First-principles data

a free-standing (010) film of 6 cation layers cut from polar orthorhombic (Pca21) ZrO2, polar axis c, at +1.5% biaxial strain, bare
functional: HSE06 on r²SCAN+rVV10 geometries
remark: not checked against measurements; it may have no barrier to the lower form; only metastable
surface energy σ (mean of both faces, relative to the equally strained crystal): 1.67 J/m²
total energy referenced to the zero-strain bulk monoclinic phase (space group P21/c): 562.9 meV per cation
magnitude of the vacuum-level offset between the two faces: 0.00 eV

free-standing HfO₂ slab (parent phase: antipolar orthorhombic Pbca, orientation: (100), cation layers: 6), orientation given for a 10.0 × 5.2 × 5.0 Å bulk cell, each surface carrying 2 adsorbed H₂O per 26 Å²
functional: one-shot HSE06 on r²SCAN+rVV10 orbitals and geometries
remark: the same calculation in r2SCAN+rVV10 missed its lab check
surface energy σ (mean of both faces, relative to the crystal and free H2O at 0 K): -0.03 J/m²
[E(slab + n H₂O) − E(bare slab) − n E(H₂O)]/n: -1.631 eV

free-standing slab model of the anatase (I41/amd) TiO₂ (101) surface containing 4 cation layers, 2×1 periodicity, 2 × (oxygen exchanged for NH) on each of the two faces per 39 Å² cell
functional: PBEsol on r²SCAN+rVV10 geometries
remark: not checked against measurements
surface energy σ (mean of both faces, relative to the crystal and free NH3 and H2O at 0 K): 1.29 J/m²
energy of reaction of the bare film with NH₃ to release H₂O, per O replaced by NH (exothermic if negative): 0.857 eV

a free-standing (-101) film of 8 cation layers cut from monoclinic (P21/c) Hf0.5Zr0.5O2, Hf and Zr in alternate planes, with 1 H2O taken up on each face per 35 Å² cell
functional: one-shot HSE06 on r²SCAN+rVV10 orbitals and geometries
remark: the same calculation in r2SCAN+rVV10 missed its lab check
surface energy σ (mean of both faces, relative to the crystal and free H2O at 0 K): 0.61 J/m²
[E(slab + n H₂O) − E(bare slab) − n E(H₂O)]/n: -1.756 eV

a free-standing (01-12) film of 4 cation layers cut from α (corundum, R-3c) Ga2O3, indexed on a 5.0 × 5.0 × 13.4 Å cell, bare
functional: HSE06 on r²SCAN+rVV10 geometries
remark: not checked against measurements
surface energy σ (mean of both faces): 1.35 J/m²
energy relative to the bulk β (C2/m) phase: 634.1 meV per cation
energy of the crystal that it was cut from relative to the bulk β (C2/m) phase: 73.3 meV per cation
magnitude of the vacuum-level offset between the two faces: 0.00 eV

7-cation-layer free-standing (0001) slab of hexagonal wurtzite AlN (P63mc), 2×2 slab, positive and negative faces covered with OH⁻ and H⁺, respectively, at 3 per 33 Å² each
functional: r²SCAN on r²SCAN+rVV10 geometries
remark: not checked against measurements
surface energy σ (mean of both faces, relative to the crystal and free H2O at 0 K): -0.14 J/m²
E − E(bulk P63mc wurtzite + free H₂O) at 0 K: -21.6 meV per cation
H₂O uptake energy of the bare film, normalised to the number of charge pairs placed on its faces (negative if favourable): -5.583 eV

orthorhombic iridium silicide IrSi in Pnma, (110) surface, outer planes as cut: Si/Ir2/Si/Si at depths of 0.0/0.5/1.0/1.4 Å, axes: 5.6 × 3.3 × 6.3 Å
functional: r²SCAN+rVV10//rev-vdW-DF2
remark: not checked against measurements
surface energy σ: 2.54 J/m²

orthorhombic nickel silicide NiSi in Pnma, (100) surface, outer planes as cut: Ni/Ni/Si/Si at depths of 0.0/0.1/1.0/1.7 Å, axes: 5.2 × 3.4 × 5.6 Å
functional: rev-vdW-DF2
remark: not checked against measurements
surface energy σ (at mid-range chemical potentials): 2.78 J/m²
surface energy σ (Si-poor limit): 2.62 J/m²
surface energy σ (Si-rich limit): 2.93 J/m²

unsupported orthorhombic GeO₂(110) film (α-PbO₂ type, Pbcn, 4 cation layers), Miller indices referred to a 4.3 × 5.3 × 4.8 Å cell, clean surface
functional: PBEsol on r²SCAN+rVV10 geometries
remark: not checked against measurements
surface energy σ (mean of both faces): 1.29 J/m²
ΔE vs. bulk rutile (P42/mnm): 428.3 meV per cation
bulk transformation energy from rutile (P42/mnm) to the polymorph from which the slab was cut: 98.0 meV per cation
magnitude of the vacuum-level offset between the two faces: 0.01 eV

Ni2Si in Pnma, (100) surface, outer planes as cut: Si/Ni/Ni/Ni at depths of 0.0/0.2/0.9/1.3 Å, axes: 5.0 × 3.7 × 7.0 Å
functional: r²SCAN+rVV10//rev-vdW-DF2
remark: not checked against measurements
surface energy σ: 2.87 J/m²

cubic Ir in Fm3̄m, (132) surface, unreconstructed (111) vicinal
functional: RPBE on rescaled PBEsol geometries
remark: not checked against measurements
surface energy σ: 2.60 J/m²

freestanding (0001)-oriented α-Al₂O₃ (corundum structure, R3̄c) film 8 cation layers thick, (a, b, c) = (4.8, 4.8, 13.0) Å for indexing, 2:1 F-for-O exchange on both faces, 1 O replaced per face per 20 Å² cell
functional: one-shot HSE06 on r²SCAN+rVV10 orbitals and geometries
remark: not checked against measurements
surface energy σ (mean of both faces, relative to the crystal and free HF and H2O at 0 K): -0.03 J/m²
energy relative to the bulk α (corundum, R-3c) phase and free HF and H2O at 0 K: -4.8 meV per cation
reaction energy relative to the bare film per O replaced by 2 F, consuming HF and releasing H₂O (negative if favorable): -2.165 eV
shift in bulk-based ionization potential from the bare-slab value (averaged over both surfaces): 3.79 eV

cubic Cu in Fm3̄m, crystal surface cut parallel to the (13 11 1̄) plane, unreconstructed (110) vicinal
functional: LDA on rescaled PBEsol geometries
remark: not checked against measurements
surface energy σ: 2.12 J/m²